DFT results

When Sc2Zr2CoNiZn2 in I4mm is calculated with optB86b-vdW (remark: doubtful: it includes the strain energy of another functional's geometry), the formation energy from the elements is -0.37 eV per atom. We ran MACE-MPA-0 (machine-learned potential) on monoclinic RuAl7 in P2/m, #10 and found that its formation energy from the elements is -0.17 eV per atom. When L12 TaRh3 is calculated with BEEF-vdW, the formation energy from the elements is -0.59 eV per atom. We ran PET-OMat-S (machine-learned potential) on triclinic LiFeCl6 in P-1, #2 and found that its formation energy from the elements is -0.92 eV per atom.